DFT results

At the DD-r2SCAN level, the indium–sulfur complex (In_Ge–S_Ge) in diamond-cubic germanium (most favourable atomic arrangement for each defect charge) shows a transition level above valence band (+1/0) of 0.39 eV, a pressure coefficient of the transition level's height above the valence band (+1/0) of 17 meV/GPa and a pressure coefficient of the transition level's depth below the conduction band (+1/0) of 31 meV/GPa.
At the ωB97M-V//ωB97X-D3(BJ) level, the gas-phase dissociation SbCl2(OiPr)⁺ → SbCl(OiPr) + Cl⁺ (remark: not checked against measurements; the ion is at best metastable) shows a dissociation energy at 0 K of 7.03 eV.